Task: estimate the r2SCAN meta-GGA result for orthorhombic TaYO4 in Cmc2_1 (-3% uniaxial strain along [001]) (remark: doubtful).
Answer: CBM effective mass 1.71 m0

Q: What does r2SCAN meta-GGA give for HgSe in P3221 (+2.4% uniaxial strain along [1-100], other dimensions held) (remark: doubtful: two programs disagree under PBEsol)?
A: The CBM effective mass is 0.61 m0.
In experiments on unstrained HgSe (F-43m), the electron mass is 0.03 m_e (density-of-states).

Q: What does rev-vdW-DF2 give for TiAs2O6F2 in P-3m1 (on the lattice of TiP2O6F2) (remark: doubtful)?
A: The CBM effective mass is 0.83 m0.

Task: estimate the r²SCAN+D3(BJ) result for monoclinic C6H12 in P2_1/c.
Answer: CBM effective mass 1.98 m0

Q: What does HSE06 hybrid DFT give for CdP2 in Pna21?
A: The CBM effective mass is 0.49 m0.

Q: What does r2SCAN meta-GGA give for ZnGaF5 in Immm (+3% uniaxial strain along [100], other dimensions held)?
A: The CBM effective mass is 0.45 m0.

Q: What does r2SCAN meta-GGA give for cubic NaK2NF6 in Fm-3m?
A: The CBM effective mass is 1.52 m0.

Q: What does DFT (PBEsol) give for cubic VCsBr6 in F-43m (remark: doubtful: the gap is so narrow that the bands may be inverted)?
A: The CBM effective mass is 1.24 m0.

Task: estimate the optB86b-vdW result for NaHSe in P21/m (+0.75% shear strain between [001] and [010]).
Answer: CBM effective mass 0.27 m0

Task: estimate the GLLB-SC result for orthorhombic InS in Pnnm (+0.5% uniaxial strain along [001]).
Answer: CBM effective mass 0.52 m0
In experiments on unstrained InS (orthorhombic, Pnnm), the electron mass is 0.4 m_e.

Task: estimate the r2SCAN meta-GGA result for 2H-AlAgO2.
Answer: CBM effective mass 0.52 m0

Q: What does vdW-DF2 give for Sr2Sc2O5 in P4/mmm (-2% uniaxial strain along [100])?
A: The CBM effective mass is 0.77 m0.